Q: What does HSE06+BSE give for rhombohedral Sr2TeI2 (space group R-3m)?
A: The binding energy of the lowest direct exciton is 0.705 eV, the energy of the lowest bright exciton is 3.463 eV and the refractive index at 589 nm with excitons is 2.332.

Task: estimate the rSCAN result for orthorhombic TlVF8 (space group Amm2) (+2% [001] uniaxial strain).
Answer: mean electron mass 0.58 m_e

Task: estimate the rev-vdW-DF2 result for monoclinic ZrSnSe4 (space group P2/m).
Answer: energy of formation -0.80 eV/atom

Task: estimate the DFT (PBEsol) result for Pt3Pd2Cu (space group P-3m1) (at 3 GPa).
Answer: volume 14.1 Å³/atom

Task: estimate the PET-OMat-S (machine-learned potential) result for rhombohedral Y2Ru3Li (space group R-3m).
Answer: bulk modulus 116 GPa

Task: estimate the DFT (PBEsol) result for tetragonal MgLa2 (space group I4/mmm) (at 1.5 GPa).
Answer: calculated band gap 0.00 eV

Task: estimate the PET-OMat-S+D3(BJ) (machine-learned potential) result for orthorhombic ordered Mg0.75Zn0.25O (space group Pmmm) ((100) biaxial strain, ε = +2%).
Answer: energy relative to the unstrained cell 8.444 meV/atom and mean in-plane stress, positive in tension 6.934 GPa

Q: What does GW (G0W0@r2SCAN) give for monoclinic C8H7NO2 (space group P2_1)?
A: The calculated smallest direct gap is 4.643 eV.